Simulation summary

r²SCAN ΔSCF on r²SCAN+rVV10 geometries run on hydroxyl-terminated α-Al2O3(0001) at a bridging OH coverage of 15.3 nm⁻², F atom (in a molecule with no bond to the surface; bonded to Cl) of intact adsorbed ClF3, adsorbate coverage of 0.73 per nm² (remark: not checked against measurements; less sure, as electrons probably drifted into a level that the hole pulls down; a charge-transfer final state, so the main line may lie higher) finished: F 1s core-level binding energy shift ΔEB referenced to F in the 1.61 Å F–Cl bond of the free ClF3 molecule = -5.18 eV, final-state (screening) part of the F 1s shift (relative to F bonded to Cl in gaseous ClF3, 1.61 Å from its heavy neighbour) = -2.59 eV
r²SCAN ΔSCF on r²SCAN+rVV10 geometries run on hydroxylated monoclinic ZrO2(-111), with 4.5 bridging OH per nm², F atom (bonded to C, and to Zr of the surface) of intact adsorbed CHF3, coverage 0.75 per nm² (remark: not checked against measurements) finished: F 1s core-electron binding energy shift (ΔCEBE) relative to F bound to C in an isolated CHF3 molecule = -1.27 eV, initial-state contribution to the fluorine 1s chemical shift from fluorine bonded to carbon in CHF3 vapour = 0.50 eV, electronic relaxation part of the fluorine 1s XPS shift, referenced to F attached to C in CHF3 vapour = -1.77 eV
r²SCAN ΔSCF on r²SCAN+rVV10 geometries run on (001)-oriented monoclinic HfO2 after surface hydroxylation (7.6 × 10¹⁴ OH/cm² in bridging sites), F atom (in ClF2; bonded to Cl) of reacted ClF3 (split into ClF2 (on Hf and O) and F (on Hf)), adsorbate coverage of 0.95 per nm² (remark: not checked against measurements; other products may be lower; less sure, as electrons probably drifted into a level that the hole pulls down) finished: F 1s chemical shift referenced to gas-phase ClF3, mean of 3 F bonded to Cl = -1.81 eV, core-hole screening (final-state) term of the F 1s shift relative to F bonded to Cl in gaseous ClF3, a 3-atom average = -1.99 eV
PBEsol ΔSCF on r²SCAN geometries run on CaF2 [Fm-3m], (F_{i} + La_{Ca}) complex, charge 0, atom: F with 3 Ca at 2.38 to 2.42 Å and 1 La at 2.46 Å, 2.5 Å from the defect (remark: such values missed their lab check, which had only other elements) finished: F 1s core-electron binding energy shift (ΔCEBE) relative to the pristine lattice = 0.26 eV
PBEsol ΔSCF on r²SCAN+rVV10 geometries run on pristine β-Si3N4(0001), F atom (bonded to Si of the surface; F-surface Si 1.61 Å) of reacted CF4 (split into CF2 (on N) and 2 × F (on Si)), adsorbate coverage of 0.67 per nm² (remark: not checked against measurements; the surface is metastable, as it has a lower form; other products may be lower) finished: F 1s core-electron binding energy shift (ΔCEBE) relative to F bound to C in an isolated CF4 molecule = -3.75 eV
r²SCAN ΔSCF run on wurtzite GaN [P63mc], F on N's site next to Li on Ga's site, charge 0, atom: F with 3 Ga at 2.11 to 2.16 Å and 1 Li at 2.23 Å, part of the defect (remark: such values missed their lab check, which had only other elements) finished: F 1s binding energy minus that of fluorine substituting for nitrogen in charge state +2 = -0.77 eV, F 1s BE shift due to initial-state effects, relative to the F-on-N defect at q = +2 = -0.96 eV, F 1s XPS shift due to final-state effects (referenced to fluorine substituting for nitrogen in the +2 charge state) = 0.19 eV
HSE06 ΔSCF on r²SCAN+rVV10 geometries run on clean (101) face of TiO2 in the anatase structure, F atom (in C4F6; bonded to C, and to Ti of the surface; F-C 1.38 Å, F-surface Ti 2.46 Å) of reacted hexafluorobutadiene (rearranged), adsorbate coverage of 0.86 per nm² (remark: not checked against measurements; other products may be lower) finished: F 1s CLS relative to the F atom bonded to C in gas-phase C4F6, d(F–C) 1.31 Å = -1.33 eV
PBEsol ΔSCF on r²SCAN geometries run on HfZrO4 [Pc], F on O's site next to Sc on Hf's site, polar orthorhombic phase, Hf and Zr in alternate (001) planes, charge 0, on the O site with 2 Hf at 2.04 to 2.13 Å and 1 Zr at 2.17 Å, atom: F with 1 Sc at 2.15 Å, 1 Hf at 2.25 Å, 1 Zr at 2.28 Å and 4 O at 2.49 to 2.76 Å, part of the defect (remark: such values missed their lab check, which had only other elements) finished: F 1s binding energy minus that of fluorine substituting for oxygen in charge state +1 = -0.48 eV
RPBE ΔSCF on r²SCAN+rVV10 geometries run on bare Cu(100), F atom (in FN; bonded to N) of reacted NF3 (split into FN (on Cu) and 2 × F (on Cu)), coverage 0.99 per nm² (remark: not checked against measurements; other products may be lower) finished: ΔBE(F 1s) vs. F bonded to N in NF3(g) (adsorbate-free surface work function Φ added) = -6.53 eV
r²SCAN ΔSCF on r²SCAN+rVV10 geometries run on bare MgO(100), F atom (bonded to C, and to Mg of the surface; F-C 1.44 Å, F-surface Mg 2.22 Å; one of 2 alike) of intact adsorbed hexafluorobutadiene, coverage 0.71 per nm² (remark: not checked against measurements; at best metastable, as a reacted form is lower) finished: F 1s CLS relative to the F atom bonded to C in gas-phase C4F6, d(F–C) 1.31 Å = -3.69 eV, initial-state part of the F 1s shift (relative to F bonded to C in gaseous C4F6, F-C 1.31 Å) = -2.09 eV, final-state (screening) part of the F 1s shift (relative to F bonded to C in gaseous C4F6, F-C 1.31 Å) = -1.60 eV
r²SCAN ΔSCF on r²SCAN+rVV10 geometries run on clean C54-TiSi2(001), F atom (bonded to Ti of the surface) of reacted SiMe3F (split into C3H9Si (on Si and Ti) and F (on Ti)), adsorbate coverage of 0.64 per nm² (remark: not checked against measurements; the thin slab distorts; the surface is metastable, as it has a lower form; other products may be lower) finished: core-level F 1s binding-energy shift (relative to F bonded to Si in gaseous SiMe3F, after adding the adsorbate-free surface's work function) = -4.27 eV, initial-state part of the F 1s shift (relative to F bonded to Si in gaseous SiMe3F, after adding the adsorbate-free surface's work function) = -0.63 eV, final-state (screening) part of the F 1s shift (relative to F bonded to Si in gaseous SiMe3F, after adding the adsorbate-free surface's work function) = -3.64 eV
HSE06 ΔSCF on r²SCAN geometries run on ZrSiO4 [I41/amd], F on O's site next to a vacancy of Si, charge -3, atom: F with 2 Zr at 2.04 to 2.23 Å and 2 O at 2.41 to 2.59 Å, part of the defect (remark: such values missed their lab check, which had only other elements) finished: F 1s binding energy minus that of fluorine substituting for oxygen in charge state +1 = -4.43 eV
r²SCAN ΔSCF on r²SCAN+rVV10 geometries run on Si(100)-(2×1), with one H on each dimer atom, F atom (in C4F5; bonded to C; F-C 1.31 Å; one of 4 alike) of reacted hexafluorobutadiene (split into C4F5 (on Si) and F (on Si)), coverage 0.85 per nm² (remark: not checked against measurements; other products may be lower) finished: F 1s CLS relative to the F atom bonded to C in gas-phase C4F6, d(F–C) 1.31 Å = -1.89 eV, initial-state part of the F 1s shift (relative to F bonded to C in gaseous C4F6, F-C 1.31 Å) = -0.58 eV, final-state (screening) part of the F 1s shift (relative to F bonded to C in gaseous C4F6, F-C 1.31 Å) = -1.31 eV
PBEsol ΔSCF on r²SCAN+rVV10 geometries run on (2×2)-O_fcc/Ir(111) at θ_O = 0.25, F atom (bonded to Ti; one of 2 alike) of intact adsorbed TiF4, adsorbate coverage of 0.98 per nm² (remark: not checked against measurements; partly dissociated, with a bond stretched by over 18%; a bond of the surface opens) finished: ΔBE(F 1s) vs. F bonded to Ti in TiF4(g) (adsorbate-free surface work function Φ added) = -3.99 eV
r²SCAN ΔSCF on r²SCAN+rVV10 geometries run on pristine AlN(10-10), F atom (bonded to Al of the surface; the higher in binding energy of 2 such) of reacted hexafluorobutadiene (split into 3 × F (on Al) and C4F3 (on Al and N)), adsorbate coverage of 1.08 per nm² (remark: not checked against measurements; other products may be lower) finished: F 1s CLS relative to the F atom bonded to C in gas-phase C4F6, d(F–C) 1.31 Å = -5.54 eV, initial-state part of the F 1s shift (relative to F bonded to C in gaseous C4F6, F-C 1.31 Å) = -4.27 eV, final-state (screening) part of the F 1s shift (relative to F bonded to C in gaseous C4F6, F-C 1.31 Å) = -1.27 eV
r²SCAN ΔSCF on r²SCAN+rVV10 geometries run on hydroxylated wurtzite ZnO(10-10) with 3.0 terminal OH, 3.0 bridging OH and 3.0 H2O per nm², F atom (in F5W; bonded to W) of the adsorbed product of the step O-H* + WF6 → O-WF5* + HF, adsorbate coverage of 0.75 per nm² (remark: not checked against measurements; the product may have lower forms; less sure, as electrons probably drifted into a level that the hole pulls down) finished: F 1s core-electron binding energy shift (ΔCEBE) relative to F bound to W in an isolated WF6 molecule = -3.61 eV, electronic relaxation part of the fluorine 1s XPS shift, referenced to F attached to W in WF6 vapour = -1.09 eV